Relaxed structures from a DFT study of Ga on Hf's site near the interface of amorphous HfO2 on amorphous InGa3Zn2O8

They can include metastable forms and reference structures, such as a clean host or a free molecule. Learned potentials proposed many of the starting structures, and made any amorphous part.

A periodic cell (Ga61Hf79In20O320Zn40, net moment 1 μB), relaxed in HSE06:
520
Lattice="11 11 0 -11 11 0 0 0 25.96" pbc="T T T"
O -4.73 8.409 0.024
O 6.294 8.376 0.003
Ga 0.87 4.87 0.163
Ga 0.843 15.849 0.197
O 0.626 1.339 0.383
O 0.619 12.338 0.409
Ga -9.205 9.345 0.561
Ga 1.806 9.366 0.576
O 4.506 5.747 0.724
O -6.724 10.991 0.662
O 4.288 10.988 0.68
O 4.495 16.76 0.749
O 0.495 8.094 0.833
O 0.553 19.016 0.808
O -0.725 5.862 0.928
O -7.56 8.467 0.923
O 3.442 8.461 0.91
Zn -6.248 12.897 0.976
Zn 4.747 12.893 1.007
O -0.75 16.834 0.961
In -1.26 2.446 1.106
In -1.273 13.428 1.103
O -3.286 9.96 1.318
O 7.687 9.968 1.313
O 1.821 5.516 1.658
O -3.825 5.867 1.721
Zn -3.722 11.848 1.704
Zn 7.275 11.857 1.707
O 1.812 16.5 1.686
O -3.822 16.853 1.7
Zn -3.931 7.977 1.795
Zn 7.075 7.962 1.781
In -1.218 9.805 1.842
In 9.758 9.827 1.84
O -9.991 10.355 1.938
O 1.033 10.371 1.962
Ga -6.513 9.776 2.093
Ga 4.495 9.777 2.104
Ga -9.61 12.286 2.13
O -4.796 13.616 2.138
Zn -5.304 15.579 2.075
Zn 5.695 15.584 2.084
Ga 1.39 12.295 2.155
O -7.861 13.027 2.175
O 3.14 13.026 2.201
O 6.21 13.624 2.154
Ga 0.5 6.775 2.255
Ga 0.499 17.768 2.274
O -1.973 18.796 2.339
O 0.578 3.019 2.399
In 3.459 6.765 2.443
O -1.982 7.782 2.364
O 0.576 14.025 2.41
Ga -2.112 5.626 2.545
O -1.662 11.854 2.478
O 9.334 11.869 2.483
O -2.116 14.715 2.549
Ga -2.112 16.599 2.527
In 3.451 17.768 2.459
O -2.101 3.739 2.554
Zn 2.603 3.843 2.689
Zn 2.608 14.845 2.707
O -5.791 8.082 2.869
O 5.212 8.077 2.858
O -5.235 11.05 2.983
O 5.764 11.056 2.995
O 1.714 7.851 3.133
O 1.702 18.851 3.156
O 4.214 4.909 3.36
O 4.217 15.91 3.375
O -0.408 5.791 3.54
O -7.678 10.177 3.462
O 3.336 10.165 3.485
Zn -3.466 13.871 3.619
Zn 7.545 13.889 3.621
O -0.421 16.79 3.558
Ga -9.508 9.661 3.724
Ga 1.506 9.652 3.736
Zn -6.961 12.017 3.693
Zn 4.041 12.009 3.719
Ga 0.147 4.065 3.886
Ga 0.155 15.069 3.901
O -0.714 9.643 3.987
O -0.723 20.646 3.987
O -9.839 11.752 4.07
O 1.166 11.756 4.091
O -2.808 6.05 4.317
O -2.831 17.053 4.283
In -1.962 7.963 4.505
Ga -4.262 10.653 4.468
Ga 6.741 10.651 4.472
In -0.918 11.792 4.508
In 10.078 11.797 4.506
In -1.964 18.954 4.485
O 1.883 4.266 4.558
O 1.886 15.277 4.579
Ga -5.561 7.876 4.713
Ga 5.434 7.877 4.705
O -3.914 8.889 4.684
O 7.084 8.884 4.68
O 3.46 6.891 4.877
O -2.978 11.959 4.944
O 8.02 11.96 4.949
O 3.472 17.902 4.874
O -0.766 2.964 5.04
O -0.766 13.962 5.042
Ga 3.447 5.047 5.148
O -4.402 14.567 5.096
O 6.605 14.574 5.103
Ga 3.453 16.058 5.159
O -7.316 12.958 5.274
O 3.683 12.964 5.292
Ga -3.781 5.196 5.574
O 1.602 9.29 5.584
Ga -3.789 16.195 5.55
O 1.602 20.314 5.578
O -5.098 6.446 5.728
O 5.891 6.439 5.71
O -5.131 11.244 5.975
O 5.865 11.24 5.976
In -9.101 12.256 6.007
In 1.898 12.264 6.025
Ga 2.748 8.013 6.122
Ga 2.751 19.036 6.103
Zn -5.933 13.896 6.175
Zn 5.068 13.914 6.177
O -6.438 8.699 6.327
O 4.558 8.693 6.321
O -1.281 18.899 6.441
O -1.275 7.902 6.457
O -0.202 0.332 6.552
O -0.196 11.33 6.561
Zn 0.009 9.323 6.687
Zn -0.004 20.326 6.665
Ga -0.563 3.397 6.808
O 4.062 4.522 6.82
Ga -3.542 12.102 6.765
Ga 7.449 12.102 6.764
Ga -0.571 14.399 6.809
O 4.075 15.545 6.83
Ga -6.269 10.383 7.099
Ga 4.723 10.377 7.094
O 1.044 2.636 7.313
O -0.462 5.142 7.291
O -3.052 5.179 7.292
O 1.037 13.647 7.321
O -0.473 16.147 7.285
O -3.058 16.185 7.266
Zn -5.353 7.247 7.421
Zn 5.645 7.242 7.401
O -7.98 11.014 7.374
O 3.017 11.011 7.383
O -1.91 2.327 7.596
Ga -1.875 6.608 7.618
O -4.673 13.315 7.579
O -1.914 13.321 7.588
O 6.328 13.322 7.575
Ga -1.882 17.611 7.608
O 2.033 7.424 7.703
O 2.036 18.436 7.681
O -2.687 10.767 7.795
O 8.307 10.765 7.79
O -3.596 7.646 8.223
O 7.397 7.645 8.215
Ga -1.072 11.639 8.213
Ga 9.92 11.641 8.202
Zn 0.917 5.896 8.284
Zn 0.916 16.906 8.253
O -5.218 10.384 8.589
O 5.776 10.38 8.582
In -3.317 3.603 8.713
Ga 4.202 4.672 8.747
O 0.401 9.823 8.661
In -3.315 14.613 8.69
O 0.389 20.831 8.652
Ga -3.548 9.412 8.841
Ga 7.437 9.411 8.834
Ga 4.206 15.685 8.762
O -6.457 6.677 8.904
O 4.531 6.663 8.864
Ga -8.812 10.353 8.882
Ga 2.192 10.361 8.903
Zn 1.772 2.671 9.018
Zn 1.756 13.673 9.027
O -7.232 13.876 9.139
O 3.76 13.891 9.123
O -0.806 6.896 9.21
Zn -5.478 12.51 9.183
Zn 5.5 12.514 9.158
O -0.811 17.915 9.201
Ga 2.844 7.393 9.435
Ga 2.838 18.406 9.411
O -7.551 9.189 9.544
O -5.005 15.641 9.52
O 6 15.642 9.538
O 2.367 5.463 9.595
O 3.444 9.183 9.559
O 2.359 16.482 9.563
Ga -0.274 8.704 10.014
O -9.037 11.787 9.967
O 1.96 11.799 9.979
O -1.058 11.998 10.046
O 9.915 11.991 10.04
Ga -0.29 19.707 10.001
In 6.33 6.626 10.148
O -2.048 9.342 10.117
O 8.926 9.341 10.123
O 7.179 13.048 10.116
O -3.809 13.078 10.127
In -4.653 6.632 10.177
O -2.145 15.185 10.432
O -2.19 4.163 10.502
O -4.568 8.829 10.466
O 6.394 8.812 10.458
O 1.339 7.842 10.593
Ga -6.136 9.861 10.646
Ga 4.849 9.886 10.646
O 1.338 18.852 10.568
O 1.085 3.161 10.743
Ga -1.46 5.865 10.675
O 4.822 11.698 10.723
Ga -1.443 16.875 10.672
O -6.144 11.676 10.758
O 1.13 14.183 10.767
Ga 8.308 11.899 10.995
Ga -2.658 11.956 11.008
Zn -10.495 11.474 11.144
In 3.367 13.06 11.146
O -2.84 6.886 11.165
Zn 0.524 11.488 11.186
In -7.638 12.989 11.153
O -2.859 17.869 11.153
Ga 1.83 4.811 11.399
Ga 1.854 15.866 11.38
Zn -3.652 14.501 11.631
O 3.512 3.994 11.697
O -0.036 5.343 11.672
Ga -3.045 8.835 11.661
Ga 7.91 8.814 11.657
Zn 7.246 14.406 11.674
O 3.537 15.08 11.655
O -0.018 16.36 11.683
O 5.066 6.618 11.805
O 0.107 9.624 11.839
O 0.106 20.62 11.822
O -5.74 6.566 11.933
In -0.699 3.113 12.032
In -0.616 14.129 12.103
O -3.306 10.722 12.2
O 7.616 10.68 12.177
O -6.507 9.294 12.338
O 4.479 9.386 12.362
Ga 4.747 5.009 12.501
Ga 1.153 8.061 12.486
O 8.439 13.03 12.504
O -2.514 13.1 12.504
Ga 1.172 19.069 12.46
Ga 4.811 15.965 12.568
O 2.083 6.328 12.796
O 2.114 17.364 12.78
O 0.111 1.289 12.875
O -8.085 11.996 12.915
O 2.98 12.092 12.917
O 0.168 12.299 12.932
O -4.769 15.079 13.003
Zn 5.633 8.021 13.074
O 6.028 14.7 13.078
Zn -5.273 8.035 13.184
O 1.254 3.776 13.31
O 7.533 8.235 13.337
O 1.283 14.79 13.338
O -0.395 7.446 13.406
O -3.381 8.298 13.352
O -0.385 18.458 13.39
Zn -0.572 10.432 13.472
Zn -0.547 21.423 13.463
Zn -7.493 10.232 13.588
Zn 3.463 10.304 13.602
O -1.373 4.21 13.74
Hf 0.165 5.53 13.832
O -1.291 15.251 13.79
Hf 0.261 16.569 13.862
O 2.163 8.616 14.039
O 2.149 19.637 14.022
Hf 1.716 2.053 14.075
Hf -3.516 11.8 14.1
Hf 7.435 11.778 14.084
Hf 1.827 13.096 14.144
O 4.241 5.18 14.325
O 4.318 16.274 14.347
Zn -2.021 18.587 14.423
Zn -2.04 7.583 14.519
Hf 3.112 6.85 14.658
O -2.069 10.663 14.742
O 8.937 10.675 14.661
Hf 3.219 17.928 14.659
O -5.166 13.024 14.756
O 4.93 7.753 14.865
O -6.069 7.98 14.951
O 5.769 12.757 15.031
O 0.391 10.506 15.142
Hf -5.338 14.989 15.083
Hf 5.315 14.714 15.207
O 0.402 21.562 15.162
O 1.59 5.638 15.304
O 6.301 10.372 15.291
O -4.852 10.61 15.273
O -2.359 13.122 15.327
O 8.551 13.094 15.311
O 1.695 16.719 15.318
O 3.164 10.808 15.44
O 3.2 13.945 15.449
O -7.715 10.653 15.47
O -7.808 13.566 15.462
O -3.953 4.843 15.609
O -1.021 5.921 15.574
O -3.717 16.006 15.629
O -0.86 16.925 15.637
Hf -2.095 4.117 15.71
O 0.617 1.986 15.761
O 0.752 12.912 15.84
Hf -1.87 15.114 15.777
O -3.044 7.882 16.134
Hf -9.334 9.411 16.121
Hf -0.953 11.786 16.116
Hf 9.969 11.803 16.09
Hf -6.342 11.97 16.11
O -2.882 18.841 16.09
Hf 6.209 8.528 16.236
Hf 1.648 9.414 16.159
Hf -4.834 8.831 16.429
Hf 4.873 11.401 16.431
O 2.694 7.592 16.573
O 2.77 18.637 16.592
O -0.008 8.049 16.753
O 0.085 19.078 16.769
O -0.066 4.032 16.957
Hf 0.601 6.116 17.015
O 0.034 15.003 16.98
Hf 1.865 2.97 17.133
O -5.58 14.909 17.093
Hf 0.748 17.146 17.059
Hf 1.974 13.969 17.183
O 5.346 14.864 17.206
O 4.754 9.518 17.299
O -5.515 7.145 17.549
O -0.968 10.34 17.547
O 9.76 10.336 17.514
O 5.561 7.055 17.558
O -5.028 12.16 17.628
O -2.567 4.257 17.68
Hf -1.882 8.438 17.741
O -2.493 15.204 17.71
Hf -1.756 19.346 17.744
Hf -4.226 5.527 17.823
O 3.606 12.716 17.834
O -7.486 12.822 17.845
O -1.414 1.803 17.866
O -3.545 9.621 17.935
O -6.079 9.679 17.904
O -8.854 10.102 17.864
O 2.19 10.093 17.903
O -1.345 12.782 17.899
Hf -4.124 16.471 17.865
O 2.133 4.827 17.966
O 6.07 11.877 18.006
O 2.207 15.825 18.022
O 7.347 9.283 18.091
Hf -7.302 8.044 18.441
Hf 3.704 8.023 18.4
O 1.098 1.825 18.579
O -2.794 6.788 18.675
O 1.19 12.835 18.661
O -2.748 17.764 18.684
Hf -0.922 3.613 18.838
Hf -5.732 13.757 18.839
O -0.243 5.744 18.875
Hf 5.276 13.752 18.926
Hf -0.856 14.595 18.878
O -0.226 16.723 18.868
O 1.684 18.494 19.001
O 1.711 7.542 19.055
Hf -4.6 10.883 19.223
Hf -0.933 11.362 19.292
Hf 10.009 11.391 19.26
Hf -8.354 11.491 19.296
Hf 2.687 11.496 19.355
O -4.837 15.615 19.507
O 6.086 15.721 19.503
O 3.858 6.331 19.594
O -0.909 8.38 19.563
O -0.848 19.375 19.571
Ga 6.463 11.238 19.748
O 3.852 17.432 19.685
O -4.089 13.018 19.822
Hf 1.782 5.616 19.888
Hf 1.796 16.619 19.935
O 3.558 9.399 19.982
O -6.396 11.91 19.979
O 6.933 13.16 19.98
O -7.756 9.397 20.094
O -10.249 10.741 20.092
O 0.81 10.711 20.14
O -2.652 10.765 20.122
O 4.612 12.012 20.15
O -2.128 4.484 20.217
O 8.348 10.819 20.165
O -2.095 15.46 20.249
O 0.731 3.907 20.316
O -1.104 2.061 20.439
Hf -1.578 6.454 20.417
O -6.841 14.418 20.434
O 4.112 14.46 20.445
O 0.735 14.916 20.356
Hf -1.521 17.446 20.448
Hf 0.875 8.718 20.525
O -1.088 13.036 20.458
Hf 0.98 19.758 20.521
O -4.875 9.728 20.948
O 6.211 9.885 21.06
O -8.66 12.565 21.139
Hf 4.716 5.306 21.187
O 2.334 12.568 21.204
Hf -3.434 14.283 21.248
Hf 4.719 16.321 21.206
O 0.37 6.756 21.283
O 0.417 17.764 21.269
O -2.916 18.667 21.314
O -2.928 7.673 21.353
Hf 7.632 14.363 21.379
Hf 0.556 2.309 21.523
Hf 0.558 13.314 21.56
O 2.659 5.62 21.721
Hf 4.433 9.082 21.838
Hf -2.922 9.62 21.823
Hf 8.168 9.602 21.834
O 2.656 16.608 21.763
Hf -6.655 9.041 21.875
O -0.756 9.494 21.928
O -0.676 20.491 21.938
O -4.414 4.936 22.045
O -5.724 7.192 22.032
O 5.303 7.194 21.96
Hf -6.818 12.994 22.004
O -4.389 15.909 22.006
O 2.297 8.452 22.059
Hf 4.181 13.022 22.056
O 2.269 19.433 22.166
O -1.937 5.626 22.447
O -6.784 10.957 22.532
O -4.806 13.152 22.5
O -1.874 16.692 22.453
O 4.197 10.973 22.561
O 6.197 13.197 22.58
O -2.34 13.836 22.911
O -6.798 14.968 22.893
O 4.203 14.992 22.931
Hf -3.762 17.671 22.93
O -2.3 2.797 22.991
Hf -3.784 6.69 22.965
O 0.455 3.475 23.137
Hf 1.651 6.797 23.051
Hf 1.616 17.756 23.092
O 0.435 0.94 23.238
O 0.459 14.481 23.163
O 0.405 11.946 23.266
O -3.824 8.718 23.503
O 7.217 8.693 23.49
O 8.712 10.718 23.525
O -2.35 10.763 23.492
Hf -0.36 10.165 23.741
Hf -0.298 21.15 23.766
Hf -1.348 4.381 23.893
O 0.344 8.227 23.947
Hf -1.368 15.374 23.876
O -6.744 8.926 24.027
O 4.276 8.918 24.013
O -7.85 12.707 24.026
O 0.305 19.186 23.971
O 3.156 12.714 24.075
O 3.101 6.369 24.394
Hf -3.913 13.204 24.386
Hf 7.077 13.224 24.448
O 3.09 17.369 24.426
O 0.316 5.808 24.487
O -5.216 5.982 24.497
O 5.78 5.972 24.454
O 0.297 16.785 24.526
Hf 3.914 10.849 24.576
Hf -7.088 10.861 24.564
Hf 1.255 2.192 24.666
O -2.509 6.6 24.714
O -4.942 11.315 24.691
O 6.085 11.309 24.716
Hf 1.256 13.183 24.697
O -2.517 17.549 24.712
Hf 4.133 4.492 24.774
Hf 4.118 15.498 24.811
O -9.1 10.278 24.961
O 1.925 10.298 24.981
O -2.981 3.956 25.073
Hf 7.505 9.947 25.148
O -2.991 14.92 25.053
Hf -3.512 9.966 25.155
Hf -0.795 7.371 25.376
Hf -6.378 7.469 25.37
Hf 4.632 7.464 25.354
O -5.595 14.011 25.391
O 5.399 14.027 25.442
Hf -0.821 18.351 25.41
O -0.324 3.51 25.547
O 2.325 3.834 25.462
O -1.405 9.415 25.492
O -0.35 14.494 25.546
O 2.31 14.83 25.495
O -1.383 20.405 25.545
Zn -3.782 5.52 25.816
Zn -3.804 16.487 25.795
O -2.808 12.289 25.884
O 8.216 12.316 25.913
